DFT results

* In₃AsSb₂ [#1], neutral Sb antisite on the In site (next to 3 As, 2 In and 1 Sb), pure-element reservoirs, 36-atom supercell: DFT-PBEsol formation enthalpy 0.25 eV
* TiRuSi [Pnma], neutral Ti-on-Si antisite, 24-atom cell, from the pure elements: rMS-RPBEl (remark: doubtful: it includes the strain energy of another functional's geometry) formation enthalpy 2.22 eV
* TiMoSiC₃ [#156], neutral C-site vacancy (site 2 of 6), pure-element reservoirs, 48-atom supercell: DFT (LDA) (remark: doubtful: it includes the strain energy of another functional's geometry) formation enthalpy -0.18 eV
* Lu₂ScAlO₆ [#146], neutral O interstitial, pure-element reservoirs, 40-atom supercell: DFT-HSE06 (remark: doubtful: it includes the strain energy of another functional's geometry) formation enthalpy 0.78 eV